Crystal	Space group	System	Functional	Remark	Result
rutile tin(IV) oxide	No. 136	complex of Ta incorporated on the Sn sublattice and Zn incorporated on the Sn sublattice, charge -1, atom: Ta with 6 O at 1.88 to 2.10 Å, part of the defect	PBEsol ΔSCF on r2SCAN geometries	such values missed their lab check, which had only other elements; the frozen core may make Ta's shifts 10 to 20% too large	core-level Ta 4f binding-energy shift (relative to Ta on Sn's site at charge +1) -1.13 eV
pentamolybdenum trisilicide	No. 140	exactly stoichiometric	RPBE + transition-state theory with r2SCAN vibrations	the same calculation in r2SCAN missed its lab check on diffusion in compounds; a lower path may exist	Arrhenius activation energy at 300 °C of the net-transport (not tracer) diffusivity of Mo (in the basal plane) 5.16 eV; log10 of the net-transport (not tracer) diffusivity of Mo in cm²/s at 100 °C (in the basal plane) -69.1; log10 of the net-transport (not tracer) diffusivity of Mo in cm²/s at 300 °C (in the basal plane) -44.9; log10 of the net-transport (not tracer) diffusivity of Mo in cm²/s at 400 °C (in the basal plane) -38.1
Ru(0001), with a quarter layer of O in hcp hollows (2×2)	-	O atom (bonded to S) of intact adsorbed MeSO3H, coverage 0.99 per nm²	r2SCAN ΔSCF on r2SCAN+rVV10 geometries	not checked against measurements; at best metastable, as a reacted form is lower	core-level O 1s binding-energy shift (relative to O bonded to S in gaseous MeSO3H, after adding the adsorbate-free surface's work function) -1.27 eV; initial-state part of the O 1s shift (relative to O bonded to S in gaseous MeSO3H, after adding the adsorbate-free surface's work function) 0.48 eV; final-state (screening) part of the O 1s shift (relative to O bonded to S in gaseous MeSO3H, after adding the adsorbate-free surface's work function) -1.75 eV
h-boron nitride	-	H interstitial defect, using elemental reference phases for the atomic chemical potentials	r2SCAN+rVV10 with HSE06 band edges	not checked against measurements	formation energy with Fermi level in mid gap 1.86 eV; most stable charge with Fermi level in mid gap 1 e
elementary step AlBr₃* + * → AlBr₂* + Br* on Al₃Ti(110) with Al termination	-	-	r2SCAN+rVV10//rev-vdW-DF2	the same calculation in rev-vdW-DF2 missed its lab check	activation barrier from the adsorbed reactant 0.12 eV; energy of the transition state relative to the gas-phase reactant -2.15 eV
ZrSiO4	I41/amd	interstitial H, charge -1, atom: O with 1 Si at 1.71 Å and 2 Zr at 2.14 to 2.26 Å, 3.3 Å from the defect	PBEsol ΔSCF on r2SCAN geometries	such values missed their lab check	core-level O 1s binding-energy shift (relative to the perfect crystal) -0.86 eV
α-cristobalite SiO₂(101) with 4.9 Q3 silanols (single Si-OH) per nm²	-	reaction O-MoCl4* + GeH4 → O-MoHCl3* + GeH3Cl (ligand swap with a co-reactant; following O-H* + MoCl5 → O-MoCl4* + HCl; the grafted Mo is bonded to one O of the surface), A = 1.63 nm² per surface cell	HSE06-D3(BJ)//r2SCAN+rVV10 with a ωB97M-V cluster correction	not checked against measurements	activation barrier (from the adsorbed state) 0.77 eV; transition-state energy (relative to the separated reactants) 0.59 eV; reverse barrier (from the adsorbed products) 1.06 eV; overall barrier (largest rise from any state to a later one, desorption included) 0.77 eV
zinc monoxide	-	complex of Sn incorporated on the Zn sublattice and a H interstitial defect, in the q = +1 charge state	r2SCAN meta-GGA	such values missed their lab check, which had only other elements	initial-state Zn 2p binding-energy shift from the perfect crystal (mean over 2 atoms 2.1 Å from the defect's centre) 0.79 eV; initial-state Zn 2p binding-energy shift from the perfect crystal (one atom 2.2 Å from the defect's centre) 0.73 eV; initial-state Zn 2p binding-energy shift from the perfect crystal (one atom 3.3 Å from the defect's centre) 0.64 eV; initial-state Zn 2p binding-energy shift from the perfect crystal (mean over 3 atoms 3.8 Å from the defect's centre) 0.42 eV
gaseous SnFCl⁻	-	doublet, anion of: chlorofluorotin	ωB97X-D3(BJ)	-	Sn-F distance 2.017 Å; Sn-Cl distance 2.494 Å; Cl-Sn-F angle 96 degrees
the first transition state in the aqueous cleavage of the Si-O bond of Si(CH3)(OH)2-OSiH3 (a cluster model of a low-k organosilicate) by water (helped by F⁻)	-	3 further explicit waters, etchant at 1 mol/L, associative path; at this point: Si-O forms	ωB97M-V/SMD//B3LYP-D4	-	Si-O Wiberg bond order (bond to the leaving group) 0.63; intrinsic atomic orbital charge on the central Si 1.80 e; intrinsic atomic orbital charge on the leaving O -1.03 e; Si-O Wiberg bond order (forming bond) 0.22
elementary step *SiO → *O + *Si on W(110)	-	-	harmonic transition-state theory on rev-vdW-DF2	this method missed its lab check on barriers	log10 of the forward rate constant in s⁻¹ (200 °C) 12.0; log10 of the forward rate constant in s⁻¹ (300 °C) 12.1; log10 of the forward rate constant in s⁻¹ (400 °C) 12.3; log10 of the backward rate constant in s⁻¹ (300 °C, per site at unit coverages) 3.2; log10 of the reaction probability per collision from the gas (300 °C) 0.0
one Sc atom on free-standing pristine monolayer 1T-TiS2	-	-	rev-vdW-DF2 on r2SCAN+rVV10 geometries	not checked against measurements	barrier to pass through the sheet from where it lands 2.59 eV